Calculated properties

crystal	symmetry	case	theory	remark	result
GeSiCSn	P3m1	at 8 GPa	PBEsol	-	lattice parameter a 3.573 Å; lattice parameter c 18.36 Å; calculated density 5.681 g/cm^3; average nearest-neighbor distance 2.088 Å; d_min(Si–first shell) 1.846 Å; distance from Si to its farthest first-shell neighbor 1.868 Å
Ge2BiSbTe5	Cm	-	rSCAN	doubtful: it includes the strain energy of another functional's geometry	ΔHf -0.07 eV/atom
Cu5CoSn2	Pmm2	-	r2SCAN	-	calculated band gap 0.00 eV
Pb₅SnO₆	-	2D sheet	PBE	-	CBM effective mass 0.49 m₀
VSnS₄	P3m1	-2.25% biaxial strain in the (0001) plane, other dimensions held	LDA+U	-	largest local magnetic moment (spin contribution) 1.217 Bohr magnetons
Eu₂NiP₃	Pnma	-	PBE+U	-	largest local magnetic moment (spin contribution) 6.670 Bohr magnetons
ordered In₀.₅GaAl₀.₅O₃	R3	-	PBE0@PBE	-	calculated Eg^dir 4.807 eV
NaSc₂AuO₄	C2/m	-	WC	-	ΔHf -2.62 eV/atom